Computed values

| Compound | Space group | System | Method | Result |
|---|---|---|---|---|
| Y2ZrP3 | I4/mmm | - | DFT (PBEsol) | elastic stiffness c33 272.6 GPa; elastic stiffness c44 51.56 GPa; ν_VRH 0.227; polycrystalline P-wave velocity 6.455 km/s; S-wave velocity of the polycrystalline material 3.837 km/s; Debye temperature derived from elastic moduli 462.8 K |
| TaMo3Au2 | Amm2, orthorhombic | - | DFT (r2SCAN) | DOS near E_F (about ±0.4 eV) 0.654 states/eV per atom; highest Γ-point phonon frequency of the simulation cell 229.6 cm^-1 |
| monoclinic ZnWO4 | - | [010] axis strained uniaxially by -1% | DFT (r2SCAN) | strain energy per atom 0.523 meV per atom; stress along the uniaxial loading direction (positive for tension) -1.543 GPa |
| In5As4Sb | I-4, tetragonal | - | WC | softest optical mode frequency at q = 0 (negative if unstable) 52.49 cm^-1 |
| Mg4SeTe3 | Pmn21, orthorhombic | - | DFT (PBEsol) | V/N 31 Å³ per atom |
| InGa2BSb3P | Cm, monoclinic | - | PET-OMAD-S (machine-learned potential) | formation energy per atom 0.1 eV per atom |
| Ba2AuP | Fm-3m | - | GW (G0W0@r2SCAN) | calculated VBM–CBM gap 1.1 eV |
| Sc3AlGeO8 | Cm | - | hybrid DFT (HSE06) | calculated VBM–CBM gap 5.2 eV |